Computed values

monoclinic hafnium(IV) oxide (P21/c, monoclinic), Y-for-Hf substitution adjacent to a S-for-O substitution, q = +1, 3-fold coordinated O site, host O–Hf bond lengths 2.04–2.14 Å / r²SCAN / Bader charge of O (mean over 2 atoms 3.2 Å from the defect's centre): -1.32 e / Bader charge of O (one atom 3.3 Å from the defect's centre, the lower in value of 2 sorts there): -1.37 e / Bader charge of O (one atom 3.3 Å from the defect's centre, the higher in value of 2 sorts there): -1.31 e / Bader charge of Hf (one atom 3.4 Å from the defect's centre): 2.61 e / Bader charge of O (one atom 3.4 Å from the defect's centre): -1.28 e / Bader charge of O (one atom 3.7 Å from the defect's centre, the lower in value of 2 sorts there): -1.35 e